With PBEsol (partly with r2SCAN force constants) + T-matrix and Boltzmann transport, we obtain for a germanium-on-antimony substitution in zinc-blende aluminum antimonide (q = -1, defect density 1×10²⁰ cm⁻³, RTA at 300 K, without phonon-carrier scattering) (remark: the same calculation in r2SCAN missed its lab check on dopants that give free carriers; the defect's scattering is probably a little low) a frequency below which phonons carry 50% of the heat of 1.2 THz and a Λph at 50% cumulative κph of 490 nm. Calculations on an interstitial tungsten atom in w-aluminum nitride (BTE-RTA at 300 K, neutral defect density of 1e20 cm^-3) with HSE06 (partly with r2SCAN force constants) + T-matrix and Boltzmann transport (remark: the same calculation in r2SCAN missed its lab check; from a small supercell, whose images affect the defect strongly) yield a frequency below which phonons carry 50% of the heat of 3.3 THz and a Λph at 50% cumulative κph of 70 nm. Calculations on a tantalum-on-boron substitution in c-boron phosphide (defect conc. 1E20/cm³, zero charge, 2 unpaired e⁻, temp. 300 K, relaxation-time approx.) with HSE06 (partly with r2SCAN force constants) + T-matrix and Boltzmann transport (remark: the same calculation in r2SCAN missed its lab check; leaves out scattering by the defect's spin or reorientation; from a small supercell, whose images affect the defect strongly) yield a frequency below which phonons carry 50% of the heat of 5.8 THz and a Λph at 50% cumulative κph of 78 nm. Calculations on substitutional selenium in diamond cubic silicon (space group Fd-3m, cubic) (charge state +1, 1 unpaired electron, free-carrier scattering neglected, defect concentration 1 × 10²⁰ cm⁻³, T = 300 K, RTA) with PBEsol (partly with r2SCAN force constants) + T-matrix and Boltzmann transport (remark: the same calculation in r2SCAN missed its lab check on dopants that give free carriers; leaves out scattering by the defect's spin or reorientation; from a small supercell, whose images affect the defect strongly) yield a frequency below which phonons carry 50% of the heat of 1.4 THz and a Λph at 50% cumulative κph of 1600 nm. With PBEsol (partly with r2SCAN force constants) + T-matrix and Boltzmann transport, we obtain for a boron-on-tin substitution in rutile tin dioxide (space group P4_2/mnm, tetragonal) (charge state -1, off-site B (interstitial–vacancy-like), free-carrier scattering neglected, defect concentration 1×10²⁰ cm⁻³, 300 K, RTA) (remark: the same calculation in r2SCAN missed its lab check on dopants that give free carriers; the defect's scattering is probably a little low) a frequency below which phonons carry 50% of the heat of 2.2 THz and a Λph at 50% cumulative κph of 54 nm. With HSE06 (partly with r2SCAN force constants) + Boltzmann transport (3- and 4-phonon and isotope scattering), we obtain for 3C-silicon carbide (RTA solution of the Boltzmann transport equation at 300 K) a frequency below which phonons carry 10% of the heat of 1.5 THz, a frequency below which phonons carry 50% of the heat of 5.5 THz and a frequency below which phonons carry 90% of the heat of 11 THz. Calculations on an interstitial phosphorus atom in diamond-cubic germanium (q = +1, defect density 1×10²⁰ cm⁻³, RTA at 300 K, without phonon-carrier scattering) with r2SCAN + T-matrix and Boltzmann transport (remark: this method missed its lab check on dopants that give free carriers) yield a frequency below which phonons carry 50% of the heat of 2.3 THz and a Λph at 50% cumulative κph of 52 nm. With HSE06 (partly with r2SCAN force constants) + T-matrix and Boltzmann transport, we obtain for a phosphorus-on-oxygen substitution in α-alumina (charge state +5, off-site P (interstitial–vacancy-like), free-carrier scattering neglected, defect concentration 1×10²⁰ cm⁻³, 300 K, RTA) (remark: the same calculation in r2SCAN missed its lab check on dopants that give free carriers; the defect's scattering is probably a little low) a frequency below which phonons carry 50% of the heat of 3.4 THz and a Λph at 50% cumulative κph of 47 nm. Calculations on a lanthanum-on-magnesium substitution in magnesium oxide (MgO) (space group Fm-3m, cubic) (q = +1, defect density 1×10²⁰ cm⁻³, RTA at 300 K, without phonon-carrier scattering) with PBEsol (partly with r2SCAN force constants) + T-matrix and Boltzmann transport (remark: the same calculation in r2SCAN missed its lab check on dopants that give free carriers; the defect's scattering is probably a little low) yield a frequency below which phonons carry 50% of the heat of 6.2 THz and a Λph at 50% cumulative κph of 19 nm. With PBEsol (partly with r2SCAN force constants) + T-matrix and Boltzmann transport, we obtain for a lanthanum-on-indium substitution in indium gallium zinc oxide (ZnInGaO4) (space group R3m, rhombohedral) (RTA, T = 300 K, defect concentration 1×10²⁰ cm⁻³, charge state 0, ordered model) (remark: the same calculation in r2SCAN missed its lab check; the real, disordered material conducts heat much less well) a frequency below which phonons carry 50% of the heat of 1.5 THz and a Λph at 50% cumulative κph of 210 nm. Calculations on an oxygen-on-phosphorus substitution in zinc-blende aluminum phosphide (space group F-43m, cubic) (q = +1, O relaxed off-site, no electron–phonon scattering, defect density 1e20 cm⁻³, T = 300 K, relaxation time approximation) with HSE06 (partly with r2SCAN force constants) + T-matrix and Boltzmann transport (remark: the same calculation in r2SCAN missed its lab check on dopants that give free carriers; the defect's scattering is probably a little low) yield a frequency below which phonons carry 50% of the heat of 2.2 THz and a Λph at 50% cumulative κph of 300 nm. With HSE06 (partly with r2SCAN force constants) + T-matrix and Boltzmann transport, we obtain for a chlorine-on-arsenic substitution in zinc-blende gallium arsenide (charge q = 0, with off-site relaxation of Cl, n_def = 1×10²⁰ cm⁻³, T = 300 K, relaxation-time approx.) (remark: the same calculation in r2SCAN missed its lab check; rough, as an atom is too loosely held to be harmonic) a frequency below which phonons carry 50% of the heat of 2.1 THz and a Λph at 50% cumulative κph of 38 nm. Calculations on monoclinic ZrO2 (space group P21/c) (300 K, relaxation-time approximation) with PBEsol (partly with r2SCAN force constants) + Boltzmann transport (3- and 4-phonon and isotope scattering) (remark: the host's anharmonic force constants fit less well than usual) yield a frequency below which phonons carry 10% of the heat of 0.89 THz, a frequency below which phonons carry 50% of the heat of 2.8 THz and a frequency below which phonons carry 90% of the heat of 8.0 THz. Calculations on Mn on C's site in C (space group Fd-3m) (charge +1, 2 unpaired electrons, no free-carrier scattering, 1e20 defects/cm³, 300 K, relaxation-time approximation) with r2SCAN + T-matrix and Boltzmann transport (remark: this method missed its lab check on dopants that give free carriers; leaves out scattering by the defect's spin or reorientation) yield a frequency below which phonons carry 50% of the heat of 8.8 THz and a Λph at 50% cumulative κph of 270 nm. With r2SCAN + T-matrix and Boltzmann transport, we obtain for an interstitial boron atom in zinc-blende aluminum arsenide (q = +1, defect density 1×10²⁰ cm⁻³, RTA at 300 K, without phonon-carrier scattering) (remark: this method missed its lab check on dopants that give free carriers; the defect's scattering is probably a little low) a frequency below which phonons carry 50% of the heat of 2.4 THz and a Λph at 50% cumulative κph of 120 nm. With HSE06 (partly with r2SCAN force constants) + T-matrix and Boltzmann transport, we obtain for interstitial Mg in wurtzite GaN (space group P63mc) (charge +2, no free-carrier scattering, 1e20 defects/cm³, 300 K, relaxation-time approximation) (remark: the same calculation in r2SCAN missed its lab check on dopants that give free carriers; the defect's scattering is probably a little low) a frequency below which phonons carry 50% of the heat of 2.0 THz and a Λph at 50% cumulative κph of 1300 nm. With r2SCAN + T-matrix and Boltzmann transport, we obtain for a zirconium-on-gallium substitution in alpha-gallium oxide (q = +1, defect density 1×10²⁰ cm⁻³, RTA at 300 K, without phonon-carrier scattering) (remark: this method missed its lab check on dopants that give free carriers; the defect's scattering is probably a little low) a frequency below which phonons carry 50% of the heat of 2.5 THz and a Λph at 50% cumulative κph of 65 nm. Calculations on a cadmium-on-indium substitution in zinc-blende indium phosphide (space group F-43m, cubic) (q = -1, defect density 1×10²⁰ cm⁻³, RTA at 300 K, without phonon-carrier scattering) with r2SCAN + T-matrix and Boltzmann transport (remark: this method missed its lab check on dopants that give free carriers; the defect's scattering is probably a little low) yield a frequency below which phonons carry 50% of the heat of 1.3 THz and a Λph at 50% cumulative κph of 540 nm. With PBEsol (partly with r2SCAN force constants) + T-matrix and Boltzmann transport, we obtain for Ta on In's site in zinc-blende InAs (space group F-43m) (charge +2, no free-carrier scattering, 1e20 defects/cm³, 300 K, relaxation-time approximation) (remark: the same calculation in r2SCAN missed its lab check on dopants that give free carriers; the defect's scattering is probably a little low; the change in the bonds probably reaches beyond the atoms calculated; from a small supercell, whose images affect the defect strongly; the host's gap nearly or wholly closes in this functional) a frequency below which phonons carry 50% of the heat of 0.79 THz and a Λph at 50% cumulative κph of 320 nm. Calculations on an interstitial oxygen atom in zinc-blende gallium phosphide (q = -2, defect density 1×10²⁰ cm⁻³, RTA at 300 K, without phonon-carrier scattering) with HSE06 (partly with r2SCAN force constants) + T-matrix and Boltzmann transport (remark: the same calculation in r2SCAN missed its lab check on dopants that give free carriers; the defect's scattering is probably a little low) yield a frequency below which phonons carry 50% of the heat of 1.4 THz and a Λph at 50% cumulative κph of 680 nm. Calculations on an iron-on-boron substitution in c-boron nitride (defect conc. 1E20/cm³, zero charge, 5 unpaired e⁻, temp. 300 K, relaxation-time approx.) with r2SCAN + T-matrix and Boltzmann transport (remark: this method missed its lab check; leaves out scattering by the defect's spin or reorientation) yield a frequency below which phonons carry 50% of the heat of 10 THz and a Λph at 50% cumulative κph of 100 nm. With HSE06 (partly with r2SCAN force constants) + T-matrix and Boltzmann transport, we obtain for Sc on Hf's site in monoclinic HfO2 (space group P21/c) (charge -1, no free-carrier scattering, 1e20 defects/cm³, 300 K, relaxation-time approximation) (remark: the same calculation in r2SCAN missed its lab check on dopants that give free carriers; the defect's scattering is probably a little low; the host's anharmonic force constants fit less well than usual) a frequency below which phonons carry 50% of the heat of 2.2 THz and a Λph at 50% cumulative κph of 43 nm.